Task: estimate the r²SCAN+rVV10 result for a-As10Sb21Se69.
Answer: average coordination number Z 2.330

Task: estimate the r2SCAN meta-GGA result for B19Co28Fe41P12 metallic glass (remark: a learned potential made the glass).
Answer: average coordination number Z 11.79 and average bond distance 2.435 Å

Q: What does r²SCAN+rVV10 give for amorphous Sb9As7Se84?
A: The average coordination number Z is 2.170 and the formation energy per atom is 0.008 eV atom⁻¹.

Q: What does r²SCAN+rVV10 give for a-S10Sb21Se69?
A: The average coordination number Z is 2.255.